Cs2UCl2F4 in C2/m by r²SCAN+U => nearest neighbours (U–F) 2.14 Å, nearest neighbours (U–Cl) 2.75 Å, nearest neighbours (Cs–F) 3.07 Å
Ag2Au8In3 in C2/m by r²SCAN => nearest neighbours (Au–In) 2.75 Å, nearest neighbours (Au–Au) 2.77 Å, nearest neighbours (Ag–Au) 2.78 Å
Ta4MnSi3 in I4/mcm by r²SCAN => nearest neighbours (Mn–Mn) 2.47 Å, nearest neighbours (Si–Si) 2.47 Å, nearest neighbours (Mn–Si) 2.50 Å, nearest neighbours (Ta–Si) 2.61 Å
TiNiGa in P6_3/mmc by r²SCAN => nearest neighbours (Ni–Ga) 2.41 Å, nearest neighbours (Ti–Ti) 2.71 Å
ZnMn4S8 in R-3m by r²SCAN => nearest neighbours (Mn–S) 2.36 Å, nearest neighbours (Zn–S) 2.50 Å
EuCu2Ge2 in I4/mmm by r²SCAN => nearest neighbours (Cu–Ge) 2.45 Å, nearest neighbours (Eu–Ge) 3.21 Å
La2OBr3 in C2/m by r²SCAN+rVV10 => nearest neighbours (La–O) 2.39 Å, nearest neighbours (La–Br) 3.00 Å
WMo3Te2Se2S4 in P3m1 by r²SCAN+rVV10 => nearest neighbours (Mo–S) 2.43 Å, nearest neighbours (W–S) 2.43 Å, nearest neighbours (Mo–Se) 2.52 Å, nearest neighbours (Mo–Te) 2.68 Å